Pb10S9Se (space group No. 12) was studied in PBEsol, where its volume equals 26.0 Å³ per atom. WPt (space group P4/mmm) (-1.5% uniaxial strain along [110]) was studied in PET-OMat-S (machine-learned potential), where its volume equals 15.5 Å³ per atom. Pb4InLi3Na8 (space group No. 187) was studied in PET-MAD-S 1.6 (machine-learned potential), where its volume equals 28.6 Å³ per atom. Within PBEsol, GaAgCa2 (space group No. 38) is found to have a volume of 25.7 Å³ per atom.